DFT results

Q: What does DFT (r2SCAN) give for the magnesium titanium tantalum carbide MgTi₃Ta₂C₆ [C2/m, monoclinic]?
A: The elastic shear modulus is 191 GPa and the tensile modulus is 459 GPa.

Task: estimate the DFT (r2SCAN) result for A15 Mo3Si [Pm-3n].
Answer: elastic shear modulus 141 GPa and tensile modulus 360 GPa
Experiment gives it a Young's modulus of 294.2 GPa (293 K).